Computed values

GaScAlYN4 in Cm
functional: LDA
average electron effective mass: 0.43 m0

L21 AlFeCo2, (110)-oriented surface, 8.0 Å thick layer
functional: SevenNet-0 (machine-learned potential)
surface energy σ: 2.26 J m⁻²

NaBi in P4/mmm, Ti substituting for Na, 1 in 16
functional: MACE-MPA-0 (machine-learned potential)
substitutional energy: 1.13 eV

La3Li3Si4 in Amm2
functional: GGA-PBE
volume: 23.4 Å³ per atom

trigonal Se in P3221
functional: r2SCAN+D3(BJ)
unit-cell edge length c: 5.022 angstrom
measured: a = 4.364, c = 4.959 Å (trigonal A8, 298 K)

MoPt3SSe4Te3 in Pm
functional: LDA
remark: doubtful: it includes the strain energy of another functional's geometry
formation energy from the elements: -0.12 eV per atom

GaFe in Pm-3m, Si_Ga, 1/16 substitution
functional: GGA-PBEsol
density of electronic states g(E) within roughly 0.4 eV on either side of the Fermi level: 1.099 states/eV per atom
spin polarization ratio near the Fermi energy: -33.71 %
total magnetization of the cell: 8.036 Bohr magnetons
largest single-site spin moment (m_max): 1.122 Bohr magnetons

ordered Sr1.5Ca2.5InBi in Fmm2
functional: r²SCAN
density of electronic states g(E) within roughly 0.4 eV on either side of the Fermi level: 0.580 states/eV per atom
mixing energy relative to Ca4InBi and Sr4InBi in the P4mm structure: -21.44 meV atom⁻¹